Crystal & Space group & System & Theory & Remark & Result \\
\hline
a 3-layer stack of H-MoTe2 in AbA BcB CbC stacking & - & sites lettered from the bottom, anions in capitals & r²SCAN+rVV10 & not checked against measurements & difference in mean electrostatic potential at the atomic sites (layer 2 minus layer 1, counted from the bottom) -43.2 mV; areal density of electrons transferred upward from layer 1 to layer 2 1.44 ×10¹² cm⁻²; difference in mean electrostatic potential at the atomic sites (layer 3 minus layer 2, counted from the bottom) -7.7 mV; areal density of electrons transferred upward from layer 2 to layer 3 0.11 ×10¹² cm⁻² \\
an isolated pair of neutral Ge and Tc atoms & - & lowest electronic state found, head-on collision, by centre-of-mass energy & scalar-relativistic Hartree-Fock & not checked against measurements & classical turning point at 3 eV 1.867 Å; classical turning point at 10 eV 1.636 Å; classical turning point at 30 eV 1.391 Å; classical turning point at 100 eV 1.105 Å; classical turning point at 300 eV 0.852 Å; classical turning point at 1000 eV 0.619 Å \\
interstitial H near the interface of HfO2/SiO2 on Si0.75Ge0.25(001) strained to Si & - & 6.6 Å into the Si0.75Ge0.25 from interface 4, the lower (001) face of Si0.75Ge0.25 against SiO2, bonded to 2 Si at charge +1, bonded to 1 Si at charge -1 & HISS & one site in one model; a metastable level in HSE06; the same calculation in HSE06 missed its lab check & Et − Ev (+1/0), Si0.75Ge0.25 0.87 eV; Et − Ev (0/-1), Si0.75Ge0.25 0.64 eV \\
anatase TiO2 with 1 Be for Ti and 1 interstitial Be in 16 formula units & - & lowest arrangement found, stress-free, space group P1 & DFT (PBEsol) & not checked against measurements & lowest optical phonon frequency ω(Γ) for the 49-atom cell with no LO-TO correction 73 cm-1; maximum zone-center optical frequency ω_max for the 49-atom cell excluding LO-TO splitting 895 cm-1 \\
alpha-cristobalite SiO2 (101) surface bearing 4.9 F per square nanometre & - & reaction Si* + F* + iPrOH(g) → Si(OiPr)* + HF(g) at a top Si atom (originally bonded to 3 O and 1 F), lateral cell area of 1.63 nm² & RPBE//r²SCAN+rVV10 & not checked against measurements & energy of reaction for ligand uptake 0.55 eV \\
cobalt & No. 194 & cleavage through a sheet of Cu on Co sites in the (0001) plane, Cu coverage 4.78 atoms nm⁻² or 1 per 4 primitive 1×1 cells, no net cell charge, cleavage through a 1.98 Å interlayer gap & DFT (PBEsol) & - & cleavage stress σ at an opening of 0.25 Å (unrelaxed) 27.7 GPa; cleavage stress σ at an opening of 0.45 Å (unrelaxed) 34.2 GPa; cleavage stress σ at an opening of 0.53 Å (unrelaxed) 34.6 GPa; cleavage stress σ at an opening of 0.65 Å (unrelaxed) 33.7 GPa; cleavage stress σ at an opening of 0.9 Å (unrelaxed) 28.9 GPa; cleavage stress σ at an opening of 1.4 Å (unrelaxed) 16.8 GPa \\
ferroelectric orthorhombic hafnium dioxide & - & Na_i & hybrid DFT (HSE06) & - & d_min(Na–O), q = +1 1.98 Å \\
Ru(0001)-(2×2) with 0.25 ML of O in hcp sites & - & F atom (bonded to Mo; one of 3 alike) of intact adsorbed MoF6, coverage = 0.99/nm2 & r²SCAN+rVV10 & partly dissociated, with a bond stretched by over 18% & d(F–Mo) 1.85 Å; height above the topmost non-hydrogen atom of the adsorbate-free surface 2.5 Å \\
Ir & Fm-3m & B step (close-packed, with a triangular microfacet) on the (111) surface, unreconstructed, one layer high, from the vicinal (553) surface with terraces 10.2 Å wide & r²SCAN+rVV10 on rescaled PBEsol geometries & such dipoles came out smaller than the few measured ones & step dipole per period along the edge (positive values lower the work function) 0.233 D \\
W & Im-3m & in shear on (112) along [-1-11], other stresses relaxed & DFT (r2SCAN) & - & relative change in shear-plane spacing at 19.2% shear strain 1.8 %; relative change in shear-plane spacing at 21% shear strain 2.0 % \\
CuTiGe & No. 62 & r2SCAN-optimized geometry with lattice parameters b < a < c & DFT (PBEsol) & - & average Fermi velocity 2.31 ×10⁵ m/s \\
Si28B24N54C8H10 model of amorphous SiBCN with 8 at.% hydrogen & - & reaction B-C + H2 → B-H + H-C of one molecule with one B-C bond, 3 typical bonds, averaged & rev-vdW-DF2 on r²SCAN+rVV10 geometries & the same calculation in r2SCAN+rVV10 missed its lab check on reaction energies; the glass is a bond-switching model; this glass's gap and easiest reactions may be those of defects & energy change on reaction, starting from the free gas and the gas-free glass (negative when favoured) 0.55 eV \\
dissociation of adsorbed Al(C2H5)2Cl into Al(C2H5)2* and Cl* on Al-terminated RuAl(100) & - & - & optB88-vdW//rev-vdW-DF2 & this method puts whole depositions too far uphill & energy of reaction with all species adsorbed separately 0.53 eV \\
4H-SiC & P63mc & Cr on Si's site, 4H polytype, charge 0, spin 1, on the quasi-cubic site of Si, about C3v symmetry, nucleus: C with 4 Si at 1.89 to 1.90 Å, 3.11 Å from the atom with the most spin & PBEsol on HSE06 geometries & - & ¹³C Fermi contact term a -0.47 MHz; dipolar ¹³C hyperfine coupling constant T (A∥ = a_iso + 2T) 0.81 MHz; Voronoi spin population of the atom -0.005 electrons \\
the gas-phase dissociative electron attachment e⁻ + ScCl3(CO) → ScCl3⁻ + CO & - & - & ωB97M-V//ωB97X-D3(BJ) & not checked against measurements & thermodynamic threshold energy at 0 K -1.29 eV \\
amorphous InGaO_x (In/Ga = 3/1) & - & O atom (neighbours Ga at 1.78 Å (which has 4 O), In at 2.15 Å (6 O), In at 2.15 Å (5 O); 3.81 Å from the defect) at interstitial H (charge -1; as H on metal; nearest metals In at 1.8 Å, In at 1.9 Å, Ga at 3.1 Å, In at 3.2 Å and In at 3.4 Å) & LAK on r²SCAN geometries & such values missed their lab check; a learned potential made the glass; usually not the lowest form at this charge; includes a lasting rearrangement of the glass & oxygen-17 quadrupolar coupling C_Q 4.04 MHz; EFG asymmetry parameter η 0.71 \\